We ran PBEsol on the (110) Zn5SrBa4 surface in P4/mmm, No. 123 (5.6 Å film) and found that its E_surf is 0.51 J/m^2. We ran HSE06 on the (010) CdAg2GeSe3Te surface in Cm, No. 8 (4.2 Å film) and found that its E_surf is 0.36 J/m^2. We ran PET-OMat-S (machine-learned potential) on the (010) Ga2Zr surface in Cmmm, No. 65 (19.2 Å film) and found that its E_surf is 1.18 J/m^2. When the (0001) surface of Ca3WN3 in P63/m (7.5 Å film) is calculated with PET-MAD-S 1.6 (machine-learned potential), the E_surf is 0.80 J/m^2. When the (101) PdMg2 surface in I4/mcm, No. 140 (8.4 Å film) is calculated with r²SCAN+SOC (remark: doubtful: it includes the strain energy of another functional's geometry), the E_surf is 1.09 J/m^2. We ran PBEsol on the (100) In3YMg2 surface in Cmmm, No. 65 (9.0 Å film) and found that its E_surf is 0.90 J/m^2. When the (100) surface of TiVO4 in Pmma (3.8 Å film) is calculated with r²SCAN+D3(BJ)-ATM, the E_surf is 0.70 J/m^2. When the (110) ZnAgAu2 surface in P4/mmm, No. 123 (4.2 Å film) is calculated with WC (remark: doubtful: it includes the strain energy of another functional's geometry), the E_surf is 1.30 J/m^2. When the (010) CuAu4Pd3 surface in C2/m, No. 12 (6.0 Å film) is calculated with PBEsol, the E_surf is 1.57 J/m^2. When the (11-20) surface of Y2TeS in P63/mmc (4.0 Å film) is calculated with PBEsol, the E_surf is 0.91 J/m^2. When the (101) W4V5Ta surface in P4/mmm, No. 123 (9.0 Å film) is calculated with HSE06 (remark: doubtful: it includes the strain energy of another functional's geometry), the E_surf is 3.39 J/m^2. When the (11-20) MoWTa2C4 surface in P3m1, No. 156 (4.4 Å film) is calculated with r²SCAN+SOC (remark: doubtful: it includes the strain energy of another functional's geometry), the E_surf is 3.28 J/m^2. When the (100) surface of RbZnInAs2 in C2/m (13.5 Å film) is calculated with PBEsol, the E_surf is 0.40 J/m^2. We ran PBEsol on the (110) surface of pyrite-type GeN2 in Pa-3 (5.0 Å film) and found that its E_surf is 2.38 J/m^2. When the (001) Ag4Pt7 surface in C2/m, No. 12 (13.4 Å film) is calculated with EAM (force field), the E_surf is 2.47 J/m^2. When the (110) AgAuTa surface in P4/nmm, No. 129 (6.0 Å film) is calculated with HSE06 (remark: doubtful: it includes the strain energy of another functional's geometry), the E_surf is 1.64 J/m^2. When the (100) GaIn4As4Sb surface in I-4m2, No. 119 (4.3 Å film) is calculated with LDA (remark: doubtful: it includes the strain energy of another functional's geometry), the E_surf is 0.54 J/m^2. When the (100) K5H4F surface in Immm, No. 71 (7.8 Å film) is calculated with PBEsol, the E_surf is 0.33 J/m^2. We ran BEEF-vdW on the (001) surface of Li3Ba2TaN4 in C2/c (19.2 Å film) (remark: doubtful: it includes the strain energy of another functional's geometry) and found that its E_surf is 0.89 J/m^2. We ran PBEsol on the (010) RhZrAs surface in Pnma, No. 62 (3.9 Å film) and found that its E_surf is 1.96 J/m^2. We ran PBEsol on the (11-20) Sn6CuAu5 surface in P-31m, No. 162 (7.4 Å film) and found that its E_surf is 0.76 J/m^2. When the (100) Mo6Ti surface in Fmmm, No. 69 (4.7 Å film) is calculated with LDA (remark: doubtful: it includes the strain energy of another functional's geometry), the E_surf is 3.51 J/m^2. When the (110) CoRh surface in I4_1/amd, No. 141 (6.4 Å film) is calculated with MACE-MPA-0 (machine-learned potential), the E_surf is 2.36 J/m^2. We ran HSE06 on the (010) AlIn2N2P surface in Imm2, No. 44 (5.0 Å film) (remark: doubtful: it includes the strain energy of another functional's geometry) and found that its E_surf is 0.29 J/m^2. When the (110) RhWV2 surface in P4/mmm, No. 123 (4.3 Å film) is calculated with HSE06 (remark: doubtful: it includes the strain energy of another functional's geometry), the E_surf is 2.56 J/m^2. We ran PBEsol on the (010) surface of Ga2AlNAs2 in Cm (5.6 Å film) and found that its E_surf is 0.77 J/m^2. We ran SevenNet-0 (machine-learned potential) on the (001) TlPO3 surface in P2_1/c, No. 14 (18.1 Å film) and found that its E_surf is 0.12 J/m^2. When the (001) surface of Ca2FeN2 in C2/m (5.6 Å film) is calculated with SevenNet-0 (machine-learned potential) (remark: not the ground state), the E_surf is 0.71 J/m^2. We ran PBEsol on the (11-20) CrScAs2 surface in R-3m, No. 166 (7.5 Å film) and found that its E_surf is 1.43 J/m^2. We ran HISS on the (100) In2Pd4Ca surface in I4/mcm, No. 140 (7.9 Å film) (remark: doubtful: it includes the strain energy of another functional's geometry) and found that its E_surf is 1.17 J/m^2. We ran r2SCAN on the (100) MnZr2Hf3 surface in Cmmm, No. 65 (4.9 Å film) and found that its E_surf is 1.67 J/m^2. When the (110) Cr5Mo4 surface in I4/mmm, No. 139 (6.3 Å film) is calculated with MS1 (remark: doubtful: it includes the strain energy of another functional's geometry), the E_surf is 3.02 J/m^2.